DFT results

Within r2SCAN+rVV10, the etch step (*N)2(*NH)SiF + H2O(g) → (*N)2SiF(OH)···*NH2 (H2O adding across the Si-N back bond (to *NH)) on (0001) surface of β-Si₃N₄ terminated by OH (6.0 nm⁻²) and NH (6.0 nm⁻²) (1.50 nm² slab model) (remark: the surface is metastable, as it has a lower form; charges from the smooth valence density) is found to have a q_Bader(TS) summed over the atoms from the gas of -0.12 e and a Σq_Bader (gas-derived atoms, products adsorbed) of -0.26 e. A Si dangling bond (backed by three Si, a model of the Pb1 centre) with added S near the interface of Si(001)/SiO₂ system (0.7 Å on the silicon side of interface no. 2) was studied in hybrid DFT (HSE06) (remark: one site in one model; a lower structure may be missing; the passivant also bonds to other atoms; this method missed its lab check), where its thermodynamic transition level ε(+1/0) relative to the Si valence band maximum equals 0.11 eV and its thermodynamic transition level ε(0/-1) relative to the Si valence band maximum equals 0.62 eV. Within RPBE//r2SCAN+rVV10, the reaction Ni* + F* + SiCl4(g) → NiCl* + SiFCl3(g) at a top Ni atom (originally bonded to 5 F) on NiF2(110) (1.20 nm² cell) (remark: not checked against measurements; a state may be metastable) is found to have a ligand uptake energy (negative = exothermic) of -0.29 eV. the CF₂CFO⁻ + CF₃ channel of dissociative attachment to C₂F₅COF in the gas phase (parent molecule: pentafluoropropionyl fluoride) was studied in r2SCAN-D4//ωB97X-D3(BJ) (remark: not checked against measurements), where its 0 K thermochemical threshold energy equals 1.28 eV. Within LAK on r2SCAN geometries, an O atom (neighbours Ga at 1.97 Å (which has 5 O), Zn at 2.01 Å (4 O), In at 2.06 Å (5 O), In at 2.27 Å (6 O); 3.12 Å from the defect) at interstitial H (charge -1; as H on metal; nearest metals Ga at 1.8 Å, In at 2.0 Å, Zn at 2.4 Å, In at 2.5 Å and Ga at 2.8 Å) in a-In–Ga–Zn–O with cation ratio In:Ga:Zn = 3:2:1 (remark: such values missed their lab check; a learned potential made the glass; usually not the lowest form at this charge; includes a lasting rearrangement of the glass) is found to have a ¹⁷O C_Q of -2.72 MHz and an asymmetry ηQ of the quadrupole coupling tensor of 0.77. Within a collision-limit estimate on ωB97M-V//PBE0-D3(BJ), the gas-phase reaction TiF2(OH)2 → TiF(OH)2 + F (remark: not checked against measurements) is found to have a log10 of the upper limit to the high-pressure-limit rate constant (s⁻¹) at 200 °C of -43.2, a log10 of the upper limit to the high-pressure-limit rate constant (s⁻¹) at 300 °C of -32.7 and a log10 of the upper limit to the high-pressure-limit rate constant (s⁻¹) at 400 °C of -25.4. the hcp Ru(0001) / about 10 Å of melt-quenched Ta3SiN2 / hcp Ru(0001) junction (the lowest in energy of 3 small samples, listed from the bottom up, close-packed rows parallel) was studied in PBEsol + Landauer transport (remark: the same calculation in r2SCAN missed its lab check on sharp joins of pure metals; a learned potential made the glass), where its RA product equals 3.20 fΩ m², its mean reflection coefficient for electrons equals 84.3 % and its G/A (Landauer) equals 0.2633 ×10¹⁵ S/m². adsorbed NH on the (10-15) surface of ruthenium (lateral cell area: 1.35 nm²) was studied in RPBE//rev-vdW-DF2, where its adlayer formation energy per adsorbate at 0.7/nm², with gaseous NH₃ and H₂ as reference states equals -0.21 eV, its adlayer formation energy per adsorbate at 3.0/nm², with gaseous NH₃ and H₂ as reference states equals -0.13 eV, its adlayer formation energy per adsorbate at 5.9/nm², with gaseous NH₃ and H₂ as reference states equals 0.02 eV, its adlayer formation energy per adsorbate at 8.9/nm², with gaseous NH₃ and H₂ as reference states equals 0.19 eV, its adlayer formation energy per adsorbate at 11.8/nm², with gaseous NH₃ and H₂ as reference states equals 0.45 eV and its adlayer formation energy per adsorbate at 14.8/nm², with gaseous NH₃ and H₂ as reference states equals 0.67 eV. Within rev-vdW-DF2, Al(CH3)3 adsorbed on Al/Sc-terminated Al3Sc(111) precovered with 2.5 acac per nm² (2.03 nm² cell, acac: acetylacetonate) (remark: the layer rearranges into a higher form than its reference, and a lower one may exist) is found to have a net Bader charge of the adsorbate of -0.35 e, a work function change upon adsorption, ΔΦ of -0.06 eV and a highest-frequency harmonic mode of the adsorbate of 3011 cm⁻¹. a free-standing (011) film of 8 cation layers cut from polar orthorhombic (Pca21) Hf0.5Zr0.5O2 (polar axis c, Hf and Zr in alternate planes, with 3 × (O replaced by 2 F) on each face per 37 Å² cell) was studied in r2SCAN+rVV10 (remark: not checked against measurements; includes the effect of the field from its faces' net charge; rough, as the bare film leaves this phase), where its E_sub per substitution of 2 F for one O on the pristine slab, using HF and producing H₂O (negative when energetically favoured) equals -1.848 eV. Within r2SCAN on PBEsol geometries, randomly placed Ir atoms on Al sites in Al3Ir in P63/mmc (6.2 per 100 lattice sites, or 8% of the Al sites) (remark: the perfect host distorts too; many defects may have changed form on relaxing) is found to have a density of states at the Fermi level of 0.23 states/(eV atom). Within RPBE//r2SCAN+rVV10, a neutral As atom on Si's site in Cl-covered Si(110) (1.25 nm² cell) (remark: r2SCAN+rVV10 missed its lab check; includes the strain of a crowded layer) is found to have a total-energy difference E_surface layer − E_6th layer of 0.21 eV, a ΔE_seg(L6→L2), negative for favourable segregation of 0.09 eV, an E_seg(6→3), negative = favourable of 0.04 eV, an energy of the atom in the fourth layer relative to the sixth layer of 0.00 eV and a segregation energy from the sixth atomic layer to the top atomic layer, with that site's Cl gone to the gas as ½ Cl2 (negative if favourable) of -0.44 eV. Within ωB97M-V/C-PCM//B3LYP-D4 with no outer waters and a literature proton hydration energy, the aqueous-phase deprotonation step [Co(C₂H₆O₇P₂)(H₂O)₄] → [Co(C₂H₅O₇P₂)(H₂O)₄]⁻ + H⁺ (ligand, in any protonation state: 1-hydroxyethane-1,1-diphosphonate) (remark: the same calculation in ωB97M-V/SMD missed its lab check) is found to have a negative base-10 logarithm of the acid dissociation constant at 25 °C of 5.8. Si-terminated HfSi(210) (lattice constants b < c < a) with adsorbed SiHCl₂ was studied in rev-vdW-DF2, where its net Bader charge of the adsorbate equals -0.78 e, its Δφ on adsorption at 1.07 nm² per adsorbate equals 0.25 eV and its highest-frequency harmonic mode of the adsorbate equals 2064 cm⁻¹. rutile-type TiO₂ ((101) film, in-plane strain 50% of that for full clamping to MoO₂, space group P1) was studied in r2SCAN+rVV10 (remark: not checked against measurements; its symmetry isn't settled), where its O weight at the valence band maximum (VBM) equals 0.95, its Ti weight at the valence band maximum (VBM) equals 0.05 and its Ti weight at the conduction band minimum (CBM) equals 0.96. Within HSE06+rVV10 on r2SCAN+rVV10 geometries, one magnesium atom on an unsupported, defect-free monolayer of 1T-HfS₂ (remark: not checked against measurements; may not be converged) is found to have an Eb for penetration through the sheet, from the landing site of 4.01 eV. In-Mg-O in the amorphous phase, cation composition In:Mg = 5:1 was studied in hybrid DFT (HSE06) (remark: a learned potential made the glass; not checked against measurements), where its average effective electron mass equals 0.231 mₑ. the gas-phase reaction TiH(NEt2)3 → Ti(NEt2)2 + HNEt2 was studied in transition-state theory on r2SCAN-D4//PBE0-D3(BJ) (remark: not checked against measurements; the saddle lies below the separated products; the program warned about an electronic state; the products need a change of spin), where its base-10 logarithm of the high-pressure limiting rate constant (in s⁻¹) at 200 °C equals -9.5, its base-10 logarithm of the high-pressure limiting rate constant (in s⁻¹) at 300 °C equals -5.5 and its base-10 logarithm of the high-pressure limiting rate constant (in s⁻¹) at 400 °C equals -2.6. Within transition-state theory on r2SCAN+rVV10 (no better than guessing on published processes), the initial uptake of bis(2,4-dimethylpentadienyl)ruthenium with no inhibitor on OH-terminated amorphous WO₃ (4.1 groups/nm², a model for natively oxidized W) compared to OH-terminated amorphous SiO₂ (4.1 groups/nm²) (precursor supplied at 10 Pa) (remark: this method missed its lab check on sticking probabilities; first steps on ideal surfaces, not a film's selectivity; one patch of a glass that a learned potential made; the slab has a lower form; this approach missed its lab check on selectivity; uptake on SiO2 is rough) is found to have a base-10 logarithm of the oxidized-W-to-SiO₂ uptake rate ratio at 150 °C of 9.6, a base-10 logarithm of the oxidized-W-to-SiO₂ uptake rate ratio at 250 °C of 7.8 and a base-10 logarithm of the oxidized-W-to-SiO₂ uptake rate ratio at 350 °C of 7.3. AlMe2(OiPr) adsorbed on TiN(111), with a full layer of NH in the places of the next N (molecularly adsorbed at 1.08 per nm²) was studied in rev-vdW-DF2 (remark: an idealized termination), where its shortest Al(adsorbate)-N(surface) bond length equals 2.00 Å. Within transition-state theory on r2SCAN+rVV10, a single Cu adatom on Cu(111) with Ta in a quarter of its top layer (remark: not checked against measurements; the added element's arrangement is assumed; the prefactor is assumed, and may be tenfold off) is found to have an exchange rate per path with a surface atom at 25 °C of 150000 s⁻¹, an exchange rate per path with a surface atom at 100 °C of 4.5e+06 s⁻¹, an exchange rate per path with a surface atom at 250 °C of 2.1e+08 s⁻¹ and an exchange rate per path with a surface atom at 400 °C of 1.8e+09 s⁻¹. Within BEEF-vdW on rescaled rev-vdW-DF2 geometries, the MnP-type RhSi(011) slab in which one Rh atom 0.5 Å below the Si-terminated surface is replaced by S (unit cell with b < a < c, S leaves the site during geometry optimization) (remark: the same calculation in rev-vdW-DF2 missed its lab check on pure metals; metastable, as the impurity lies lower away from the site) is found to have an E_f(S_Rh) referenced to H₂S(g) − H₂(g) and solid Rh of 1.17 eV and a ΔE_seg (this site minus the equivalent site at 3.3 Å depth) of -1.73 eV. Within ωB97M-V//r2SCAN+rVV10, MoOCl4 adsorbed on Si-H-terminated α-cristobalite SiO₂(101) (4.9 groups/nm²) (slab cell with a surface area of 1.63 nm²) (remark: not checked against measurements) is found to have an E_ads of the molecule (negative = bound) of -0.55 eV. Si_N in wurtzite AlN (total magnetic moment 2 μB for q = +1 and 1 μB for q = 0) was studied in HISS (remark: such values missed their lab check), where its vertical emission energy for radiative electron capture at charge state +1 equals 3.05 eV, its vertical optical transition energy for electron ionization at q = 0 equals 4.72 eV, its vertical emission energy for radiative hole capture at charge state 0 equals 1.90 eV and its optical ionization energy (vertical) for hole detrapping from charge +1 equals 3.56 eV.